Simulation summary

With r2SCAN+rVV10, we obtain for the etch step *MoOCl + *Cl → MoOCl2(g) (the Mo is an adatom, and takes Cl from the terrace) on Mo(110) with its terrace covered by 3.6 Cl per nm² (1.12 nm^2 surface supercell) (remark: not checked against measurements) a reaction energy (to the adsorbed product in its lowest form found) of 0.42 eV.